| crystal | symmetry | case | functional | remark | result |
|---|---|---|---|---|---|
| CrAu5 | C2/m | +2% uniaxial strain along [001] | PBEsol+DMFT | - | largest long-lived d-shell local moment in the paramagnetic state 4.430 Bohr magnetons; maximum instantaneous local moment of a d shell 4.499 Bohr magnetons |
| MgNiO2 | P4/mmm | - | PBEsol+DMFT | - | largest long-lived d-shell local moment in the paramagnetic state 1.879 Bohr magnetons; maximum instantaneous local moment of a d shell 1.909 Bohr magnetons |
| Sc4RhCo3 | P4/mmm | - | PBEsol+DMFT | - | largest long-lived d-shell local moment in the paramagnetic state 0.218 Bohr magnetons; maximum instantaneous local moment of a d shell 1.419 Bohr magnetons; mass enhancement m*/m 1.463 |
| Co6BSn2 | P-62m | - | PBEsol+DMFT | - | largest long-lived d-shell local moment in the paramagnetic state 0.576 Bohr magnetons; maximum instantaneous local moment of a d shell 1.504 Bohr magnetons; mass enhancement m*/m 2.031 |
| Lu2IrCo | P4/mmm | at 5 GPa | PBEsol+DMFT | - | largest long-lived d-shell local moment in the paramagnetic state 0.445 Bohr magnetons; maximum instantaneous local moment of a d shell 1.484 Bohr magnetons; mass enhancement m*/m 1.746 |
| Nb2RuIrO8 | Imm2 | - | PBEsol+DMFT | - | largest long-lived d-shell local moment in the paramagnetic state 0.805 Bohr magnetons; maximum instantaneous local moment of a d shell 1.421 Bohr magnetons |
| Mn | Pm-3n | - | PBEsol+DMFT | - | largest long-lived d-shell local moment in the paramagnetic state 0.638 Bohr magnetons; maximum instantaneous local moment of a d shell 2.112 Bohr magnetons; mass enhancement m*/m 1.778 |
| NbV2As | Cmcm | on the lattice of NbV2P | PBEsol+DMFT | - | largest long-lived d-shell local moment in the paramagnetic state 0.173 Bohr magnetons; maximum instantaneous local moment of a d shell 1.855 Bohr magnetons; mass enhancement m*/m 1.242 |
| NiSe2 (nickel diselenide) | C2/m | +3.6% biaxial strain in the (001) plane | PBEsol+DMFT | - | largest long-lived d-shell local moment in the paramagnetic state 0.213 Bohr magnetons; maximum instantaneous local moment of a d shell 1.091 Bohr magnetons; mass enhancement m*/m 1.322 |
| Co2Al3 | I4/mmm | - | PBEsol+DMFT | - | largest long-lived d-shell local moment in the paramagnetic state 0.303 Bohr magnetons; maximum instantaneous local moment of a d shell 1.335 Bohr magnetons; mass enhancement m*/m 1.600 |
| Mn2CoMg | F-43m | - | PBEsol+DMFT | not the ground state | largest long-lived d-shell local moment in the paramagnetic state 3.511 Bohr magnetons; maximum instantaneous local moment of a d shell 3.668 Bohr magnetons |
| CoIrSb2O8 | P-1 | -0.75% biaxial strain in the (010) plane | PBEsol+DMFT | - | largest long-lived d-shell local moment in the paramagnetic state 0.161 Bohr magnetons; maximum instantaneous local moment of a d shell 1.250 Bohr magnetons; mass enhancement m*/m 1.076 |